Computed values

| Formula | Method | Remark | Result |
|---|---|---|---|
| the reaction CH3C(C)CH3* → CH3C(C)CH2* + H* on Mo(110) | harmonic transition-state theory on optB88-vdW//rev-vdW-DF2 | the same calculation in rev-vdW-DF2 missed its lab check on barriers | base-10 logarithm of the forward reaction rate constant in s⁻¹ at 200 °C 8.3; base-10 logarithm of the forward reaction rate constant in s⁻¹ at 300 °C 9.0; base-10 logarithm of the forward reaction rate constant in s⁻¹ at 400 °C 9.6; log10 of the reverse rate coefficient in s⁻¹ per surface site at 300 °C, for unit coverages of the reacting species 3.7 |
| cyclo[C(CH(CH<sub>3</sub>)<sub>2</sub>)CH(O)CHC(CH<sub>2</sub>)CHCH]* + O* → cyclo[C(C(CH<sub>3</sub>)<sub>2</sub>)CH(O)CHC(CH<sub>2</sub>)CHCH]* + OH* on Ru(0001) | harmonic transition-state theory on RPBE//rev-vdW-DF2 | - | log10(k<sub>f</sub>/s⁻¹) at 200 °C, per site at unit coverages -2.3; log10(k<sub>f</sub>/s⁻¹) at 300 °C, per site at unit coverages 0.4; log10(k<sub>f</sub>/s⁻¹) at 400 °C, per site at unit coverages 2.3; log10 of the reverse rate coefficient in s⁻¹ per surface site at 300 °C, for unit coverages of the reacting species 8.6 |